First-principles data

When Co2AlFe [P4/mmm] is calculated with DFT-PBEsol (remark: doubtful: it includes the strain energy of another functional's geometry), the ΔH_mix relative to CoFe (Pm-3m) and CoAl (Pm-3m) is 6.984 meV/atom.